Calculated properties

| compound | case | theory | remark | result |
|---|---|---|---|---|
| NH$_{2}$/NH-terminated a-Si$_{3}$N$_{4}$ after NH$_{2}$ → Br exchange at 1.7 sites/nm² (rearranged structure) | reaction NH2(surface) + HBr(g) → Br(surface) + NH3(g), surface area of 1.16 nm² per cell | HSE06//r²SCAN+rVV10 | not checked against measurements; its edge-sharing tetrahedra may be unusually reactive; one patch of a glass that a learned potential made | coverage-averaged reaction energy, 0 → this coverage -0.40 eV; mean energy of reaction for raising the coverage from 0.9 per nm² to this value -0.33 eV |
| Br-substituted a-HfO$_{2}$ (initially bare, 0.8 O nm⁻² replaced, 2 Br for each) | reaction O(surface) + 2 HBr(g) → 2 Br(surface) + H2O(g), surface area of 1.20 nm² per cell | rev-vdW-DF2//r²SCAN+rVV10 | not checked against measurements; one patch of a glass that a learned potential made | coverage-averaged reaction energy, 0 → this coverage -2.50 eV |
| Si(111) bearing one Cl per top Si atom, following adsorption of 10.4 Cl per nm² | reaction HCl(g) → Cl(surface) + 1/2 H2(g), surface area of 1.15 nm² per cell | HSE06//r²SCAN+rVV10 | r2SCAN+rVV10 missed its lab check on metals; a rebuilt layer, which a real surface needn't reach | coverage-averaged reaction energy, 0 → this coverage -0.37 eV |
| initially bare Cu(110), after adsorbing 16.7 Br per nm² | reaction 1/2 Br2(g) → Br(surface), 0.72 nm² cell | r²SCAN+rVV10 | this method missed its lab check; a rebuilt layer, which a real surface needn't reach | coverage-averaged reaction energy, 0 → this coverage -1.48 eV; mean energy of reaction for raising the coverage from 11.2 per nm² to this value -0.92 eV |
| initially bare Al(100), after adsorbing 3.1 H per nm² | reaction H(g) → H(surface), 1.27 nm² cell | rev-vdW-DF2//r²SCAN+rVV10 | r2SCAN+rVV10 missed its lab check | coverage-averaged reaction energy, 0 → this coverage -2.39 eV |